HSE06 ΔSCF on r²SCAN+rVV10 geometries run on am-InGaZnO4 with a surface OH concentration of 6.9 per nm², surface Zn atom (bonded to 3 O, and to Cl of the adsorbate; 0.8 Å below the adsorbate-free surface's top heavy atom) beside intact adsorbed Si2Cl6, adsorbed at a surface density of 0.86 × 10¹⁴ per cm² (remark: its lab check passed, but had no case like this; one small patch, and a learned potential made the glass; the surface is metastable, as it has a lower form; at best metastable, as a reacted form is lower; a bond of the surface opens) finished: core-level Zn 2p3/2 binding-energy shift (relative to the substrate's own line) = 0.93 eV
PBEsol ΔSCF on r²SCAN+rVV10 geometries run on hydroxyl-covered wurtzite-type ZnO(0001) bearing 5.6 bridge-bonded OH groups per square nanometer, surface Zn atom (bonded to 3 O, and to Cl of the adsorbate; 1.4 Å below the adsorbate-free surface's top heavy atom; one of 3 alike) beside reacted BCl3 (split into BCl (on O) and 2 × Cl (on Zn)), adsorbed at a surface density of 0.92 × 10¹⁴ per cm² (remark: its lab check passed, but had no case like this; the slab has an unscreened polarization field; the slab's own field lowers the top's lines by roughly 0.2 eV against the substrate's; other products may be lower) finished: core-level Zn 2p3/2 binding-energy shift (relative to the substrate's own line) = 0.40 eV